Simulation summary

Crystal & Symmetry & Case & Method & Unit-cell parameter a [angstrom] & c-axis lattice parameter [angstrom] & Mean dopant-site bond length (CN = 4) [angstrom] & Relative change in mean atomic volume [%] \\
\hline
In₄AlAs₅ & #82 & indium-site gallium (GaIn), on 1 of 16 sublattice sites & DFT (r2SCAN) & 9.471 & 5.997 & 2.487 & -1.092 \\